First-principles data

Cu3Co (space group P-6m2), (11-20) face, film 6.2 angstroms in thickness by hybrid DFT (HSE06) (remark: doubtful: the cells may be in different spin or electronic states, so their differences needn't come from the stated change) -> total magnetic moment per atom 0.51 μB per atom
VCrRbCl6, thin film exposing the (11-20) face, around 9 angstroms thick, outermost chlorine swapped out for fluorine by DFT-PBEsol -> total magnetic moment per atom 0.67 μB per atom
RbCrSe2 (space group R3m) by PBEsol+U -> maximum site-projected spin moment 3.316 μB
ScPt2Ag (space group I4/mmm), neutral Ag-on-Pt antisite, 32-atom cell by DFT (r2SCAN) -> mean outward relaxation of the nearest neighbours around the defect 0.021 Å, maximum host-atom displacement Δr_max 0.075 Å
W3Ti (space group Fm-3m) by hybrid DFT (HSE06) -> density of states N(E) averaged over approximately E_F ± 0.4 eV 0.690 states/eV per atom
CdSe (space group P42/mnm), (001) surface, 8.6 Å film by N12 -> VBM depth below vacuum 5.53 eV [experiment: CdSe (P63mc): ionisation energy = 6.65 eV]
Al5Ga4Zn (space group P2/m), (110) face, film 4.1 angstroms in thickness by HSEsol (remark: doubtful: it includes the strain energy of another functional's geometry) -> γ_surf 0.81 J/m2
Hf3ZrIr4Sb4 (space group P-42m) by DFT (r2SCAN) -> Debye characteristic temperature from elastic data 283.3 K
Bi2Sc2K2Se (space group I4/mmm), V_Sc (q = 0) defect, 35 atoms per supercell by DFT-PBEsol (remark: doubtful: the cell, or its vacuum, may be too small for this result) -> density of states N(E) averaged over approximately E_F ± 0.4 eV 0.325 states/eV per atom
InMg5 (space group R32), (10-10) face, film 7.9 angstroms in thickness by WC -> work function 3.17 eV
FeBa3N3 (space group P6_3/m), P_N defect, 1 in every 12 substituted by DFT-PBEsol -> density of states N(E) averaged over approximately E_F ± 0.4 eV 0.396 states/eV per atom, net spin magnetization integrated over the cell 0.085 μB, maximum site-projected spin moment 1.401 μB
tetragonal AlPt3 (space group P4/mbm), Sb_Al defect, 1 in every 8 substituted by DFT (r2SCAN) -> energy of substitution 2.21 eV
VTeSe4 (space group P-1), sheet, 1 layer by r²SCAN+D3(BJ) -> formation energy from the elements -0.23 eV/atom
ZnAl2Se3Te (space group P1), neutral Te vacancy, 35-atom cell by HISS -> computed maximum gap around the Fermi energy 3.113 eV, computed energy of the lowest unoccupied state relative to the highest occupied state 3.113 eV
Al2NdGe2 (space group P-3m1), (11-20) face, film 6.3 angstroms in thickness by SevenNet-l3i5 (machine-learned potential) -> γ_surf 0.78 J/m2
MgNi4O8 (space group R-3m) by hybrid DFT (HSE06) -> computed maximum gap around the Fermi energy 1.676 eV, computed energy of the lowest unoccupied state relative to the highest occupied state 1.676 eV, maximum site-projected spin moment 1.708 μB